{"compound": "NbVW2", "space_group": "F-43m", "method": "TM", "average DOS within approximately ±0.4 eV of the Fermi level [states/eV per atom]": 0.891}
{"compound": "AlO6ScV2", "space_group": "#146", "system": "silicon-for-aluminum substitution (Si_Al), 1/4 substitution", "method": "hybrid DFT (HSE06)", "average DOS within approximately ±0.4 eV of the Fermi level [states/eV per atom]": 0.006, "total spin magnetic moment of the cell [μ_B]": 17, "largest on-site spin moment [μ_B]": 2.223}
{"compound": "CoMn2Ni5", "space_group": "#123", "method": "DFT (PBEsol)", "average DOS within approximately ±0.4 eV of the Fermi level [states/eV per atom]": 1.289, "near-EF spin polarization [%]": 21.27, "largest on-site spin moment [μ_B]": 2.972}
{"compound": "Pd12InSb3", "space_group": "P4/mmm", "method": "GAM", "average DOS within approximately ±0.4 eV of the Fermi level [states/eV per atom]": 0.444}
{"compound": "B4W3", "space_group": "#71", "method": "DFT (PBEsol)", "average DOS within approximately ±0.4 eV of the Fermi level [states/eV per atom]": 0.359}
{"compound": "HfSe7Te3Zr4", "space_group": "#156", "system": "bismuth-for-zirconium substitution (Bi_Zr) (site 1 of 4), with 25% bismuth", "method": "r²SCAN+D3(BJ)-ATM", "average DOS within approximately ±0.4 eV of the Fermi level [states/eV per atom]": 0.238}
{"compound": "Zr2RhPt3Si4", "space_group": "P-4m2", "system": "neutral Si vacancy (site 1 of 3), 40-atom cell", "method": "MS-B86bl", "average DOS within approximately ±0.4 eV of the Fermi level [states/eV per atom]": 0.332}
{"compound": "AlScZr", "space_group": "#107", "system": "hafnium-for-zirconium substitution (Hf_Zr), 1/9 substitution", "method": "r²SCAN+SOC", "average DOS within approximately ±0.4 eV of the Fermi level [states/eV per atom]": 0.759}
{"compound": "Pt5S4Se3Te3", "space_group": "#156", "system": "neutral tellurium-on-selenium antisite (Te_Se) (site 1 of 3), 45-site supercell", "method": "rVV10", "average DOS within approximately ±0.4 eV of the Fermi level [states/eV per atom]": 0.319}
{"compound": "Ge3Lu5O", "space_group": "#193", "system": "neutral oxygen monovacancy (V_O), 36-site supercell", "method": "DFT (r2SCAN)", "average DOS within approximately ±0.4 eV of the Fermi level [states/eV per atom]": 0.342}
{"compound": "Hf3NZn3", "space_group": "#227", "system": "germanium-for-zinc substitution (Ge_Zn) (6-fold site), 1/12 substitution", "method": "DFT (PBEsol)", "average DOS within approximately ±0.4 eV of the Fermi level [states/eV per atom]": 0.550}
{"compound": "CoSn2", "space_group": "I4/mcm", "system": "Al substituting for Co, 1 in 8", "method": "hybrid DFT (HSE06)", "average DOS within approximately ±0.4 eV of the Fermi level [states/eV per atom]": 0.385}
{"compound": "La6NOSn2", "space_group": "#225", "system": "carbon-for-oxygen substitution (C_O), 1/4 substitution", "method": "DFT (r2SCAN)", "remark": "doubtful", "average DOS within approximately ±0.4 eV of the Fermi level [states/eV per atom]": 0.664}
{"compound": "AgCu2SbTe4", "space_group": "I-42m", "system": "neutral Ag vacancy, 40-atom cell", "method": "r²SCAN+SOC", "average DOS within approximately ±0.4 eV of the Fermi level [states/eV per atom]": 0.324}
{"compound": "AgO2Sr", "space_group": "#123", "system": "neutral oxygen monovacancy (V_O), 32-site supercell", "method": "HSEsol", "average DOS within approximately ±0.4 eV of the Fermi level [states/eV per atom]": 0.125}
{"compound": "BaCaN4", "space_group": "#5", "system": "carbon-for-nitrogen substitution (C_N) (site 2 of 2), 1/16 substitution", "method": "DFT (PBEsol)", "average DOS within approximately ±0.4 eV of the Fermi level [states/eV per atom]": 0.434}